Computed values

According to r²SCAN, SnPtS2Se2 [Imm2] has an average volume per atom of 23.9 Å³ per atom.